Simulation summary

[CCSD(T)//ωB97X-D3(BJ)] gaseous AsFCl2, name: dichlorofluoroarsine: vertical IP = 11.25 eV
[r2SCAN] amorphous InGaZnO4 of low density (4.75 g/cm³), O atom (bonded to 1 In, 1 Ga and 2 Zn; 3.60 Å from the defect) at interstitial H (charge +1; as a hydroxyl; nearest metals In at 2.5 Å, In at 2.6 Å, In at 2.7 Å, Zn at 2.9 Å and Ga at 3.2 Å) (remark: not checked against measurements; a learned potential made the glass; without the cell's charged background, about 0.2 eV higher per unit of positive charge; with the core hole its sign may differ): O 1s binding energy shift without final-state effects, relative to the O average in the defect-free film = 0.59 eV, initial-state O 1s core-level binding energy shift relative to the same atom in the defect-free structure = 0.06 eV
[r2SCAN+rVV10//rev-vdW-DF2] dissociation step *SiH2CH3 → *CH3 + *SiH2 on the (100) facet of CoSi terminated by both Co and Si (remark: the same calculation in rev-vdW-DF2 missed its lab check; the slab's lower magnetic state isn't used): activation energy from the adsorbed reactant = 0.82 eV
[DD-r2SCAN] monoclinic HfO2, molybdenum interstitial, net magnetization 0 μB (q = 0), 1 μB (q = -1), metastable geometry for q = 0 (remark: a lower electronic state was found; such values missed their lab check): energy released on relaxing charge state 0 from the equilibrium geometry of charge state -1 to its own = 1.08 eV, Huang-Rhys parameter for charge state 0, from the relaxed geometry of charge state -1 = 37, effective phonon energy at charge 0, 0/-1 configuration coordinate = 24 meV, energy released on relaxing charge state -1 from the equilibrium geometry of charge state 0 to its own = 1.25 eV, Huang-Rhys parameter for charge state -1, from the relaxed geometry of charge state 0 = 52, effective phonon energy at charge -1, 0/-1 configuration coordinate = 20 meV
[HSE06 on r2SCAN geometries] amorphous In-Ga-Zn oxide (In:Ga:Zn = 2:2:1), O atom (bonded to 4 In at 2.09 to 2.39 Å), defect-free, quenched sample 7 (remark: such values missed their lab check; a learned potential made the glass): C_Q(¹⁷O) = -1.14 MHz
[B2GP-PLYP-D3(BJ)//ωB97X-D3(BJ)] reaction SiClI2(g) → SiI2(g) + Cl(g) (remark: not checked against measurements): BDE at 0 K = 2.95 eV
[transition-state theory on r2SCAN+rVV10] amorphous Si36N22C28H54 (SiCN:H, [H] = 39 at.%), one HF molecule (remark: not checked against measurements; the glass is a bond-switching model; may hold only below about 10^-1 Pa; for the intact gas, which may also react with the glass; uncertain by an order of magnitude or more; a real film may be far more permeable; in some cells a lower path may be missing, or the barrier is only a lower bound for its path, or the top is approximate, as no saddle converged, or what the saddle joins is unconfirmed): log10 P (P in mol m⁻¹ s⁻¹ Pa⁻¹, dilute gas, 25 °C, median of 5 cells) = -11.4
[rev-vdW-DF2] elementary step H2* → 2H* on Ir(111) in the presence of 1.9 CH2CHCH2* per nm², A = 1.03 nm² (remark: the saddle is mainly another motion than the bond's breaking): H–H separation in the transition state of the bond undergoing scission = 0.77 Å, absolute value of the transition-state imaginary frequency, frozen slab = 375 cm^-1, net Bader charge of the adsorbate at the transition state = 0.00 e, ΔE_ZPE‡ for the forward reaction = 0.00 eV
[PBEsol at r2SCAN's lattice] diamond cubic Si, hydrogen interstitial neighboring a carbon substitutional, charge 0, C3v symmetry, local vibrational mode: the highest of 4, mainly a stretch of C-H: vibrational wavenumber in the harmonic approximation using a cell with 64 sites and a single k point = 2477 cm^-1
[r2SCAN+rVV10] one Zn atom on free-standing pristine graphene (remark: not checked against measurements): through-plane migration barrier across the sheet from the landing site = 10.41 eV
[LDA on r2SCAN+rVV10 geometries] Sc substituting for Al paired with an N vacancy at the 180° domain wall on (10-10) in wurtzite AlN, zigzag inversion domain boundary (IDB*), charge state q = +1, defect at fractional coordinates (0.333, 0.667, 0) and (0.667, 0.333, 0) of the non-polar parent cell, one defect per 93 Å² of wall, planar wall motion (remark: not checked against measurements; uncorrected for its images' field, which can attract the wall): activation energy of the single wall step that crosses the defect, taken in the easier direction = 2.190 eV, energy barrier for the DW to step through the point defect, hard direction of motion = 2.270 eV, overall migration barrier of the domain wall past the defect in the easier direction = 3.234 eV, overall energy barrier for the domain wall to pass the defect, harder direction = 3.254 eV
[r2SCAN+rVV10] bare Ru(0001), reaction PhPO3H2 → C6H6O3P* + H* (by O-H scission; PhPO3H2 = phenylphosphonic acid), 1.01 nm² cell: Bader net atomic charge of the reacting O at the saddle point = -1.40 e, Bader net atomic charge of the reacting H at the saddle point = 0.29 e